Calculated properties

rhombohedral perovskite BiAlO3 by HSE06, on the structure from r2SCAN, of the electrons alone, at long wavelengths => birefringence in HSE06 0.048, refractive index in HSE06 2.280
tetragonal Al1 Ca1 La1 O4 (I4mm) by HSE06, on the structure from r2SCAN, of the electrons alone, at long wavelengths => birefringence in HSE06 0.018, refractive index in HSE06 1.942
monoclinic Ca2 Na3 O6 Sb1 (C2/m) by HSE06, on the structure from r2SCAN, of the electrons alone, at long wavelengths => birefringence in HSE06 0.103, refractive index in HSE06 1.727
orthorhombic O1 S1 Si1 (I212121) by HSE06, on the structure from r2SCAN, of the electrons alone, at long wavelengths => birefringence in HSE06 0.133, refractive index in HSE06 1.819
rhombohedral B2 K1 O6 Sb1 (R-3) by HSE06, on the structure from r2SCAN, of the electrons alone, at long wavelengths => birefringence in HSE06 0.174, refractive index in HSE06 1.637
orthorhombic Au2 O7 Se2 (Pba2) by HSE06, on the structure from r2SCAN, of the electrons alone, at long wavelengths => birefringence in HSE06 0.277, refractive index in HSE06 2.173
NbBO4 (I41/amd) by HSE06, on the structure from r2SCAN, of the electrons alone, at long wavelengths => birefringence in HSE06 0.005, refractive index in HSE06 2.246
rhombohedral I1 P1 Sr2 (R-3m) by HSE06, on the structure from r2SCAN+rVV10, of the electrons alone, at long wavelengths => birefringence in HSE06 0.066, refractive index in HSE06 2.245